Q: What does LDA give for 2H-WTe2?
A: The CBM effective mass is 0.39 m_e.

Q: What does PBE give for CuAg3SO in R3m?
A: The CBM effective mass is 0.49 m_e.

Task: estimate the PBEsol result for LaYNb2O8 in #3.
Answer: CBM effective mass 1.79 m_e

Task: estimate the PBE result for Ag2GaAlO4 in #164.
Answer: CBM effective mass 0.36 m_e

Task: estimate the PBE result for Sc3Al2N5 in #139.
Answer: CBM effective mass 0.22 m_e

Task: estimate the LDA result for ScIn3O6 in #146.
Answer: CBM effective mass 0.28 m_e

Task: estimate the r2SCAN+D3(BJ) result for a sheet of Sb2Se2Te in R-3m (1 layer).
Answer: CBM effective mass 0.12 m_e

Q: What does PBE give for a sheet of Ge2SSe in P21/m (1 layer)?
A: The CBM effective mass is 0.28 m_e.